First-principles data

compound; space group; system; theory; remark; ΔE_B(Ca 2p) relative to the perfect crystal [eV]
CaF2; Fm-3m; F vacancy defect (Vac_F), charge +1, atom: Ca with 7 F at 2.25 to 2.31 Å, 2.5 Å from the defect; HSE06 ΔSCF on r2SCAN geometries; such values missed their lab check, which had only other elements; 0.44